DFT results

crystal	space group	method	result
TbFe6Ge6	#63	r²SCAN+DMFT at 600 K with a fixed double counting	sensitivity of the electrical resistivity to a factor-of-ten decrease in the assumed scattering rate 17 %; electronic thermal conductivity κ_e in the paramagnetic state at 600 K from DMFT 11.3 W m-1 K-1
Ag2MgGeSe4	#7	r²SCANh	E_form -0.6 eV/atom